{"formula": "zinc-blende gallium arsenide", "case": "Ta_Ga, charge +1, spin 1/2, about D2d symmetry, nucleus: As with 4 Ga at 2.45 to 2.46 Å, 4.7 Å from the atom with the most spin, mean of 8 alike", "xc": "DD-PBE0 on HSE06 geometries", "⁷⁵As NQCC [MHz]": 6.42, "Voronoi spin population of the atom [electrons]": 0.002}